Calculated properties

crystal	symmetry	case	theory	remark	highest phonon wavenumber at q = 0 (without LO–TO splitting) [cm-1]
Cs2ZnI3Cl	Immm	-	PET-MAD-S 1.6 (machine-learned potential)	without LO-TO splitting	135
Na3LuCl6	R3	-	GGA-PBEsol	without LO-TO splitting	267
MoAs2 (molybdenum diarsenide)	C2/m	-	r²SCAN	without LO-TO splitting	302
Zn3Co6Si2Ge	Cmmm	biaxially strained by +2% in the (001) plane	r²SCAN	without LO-TO splitting	359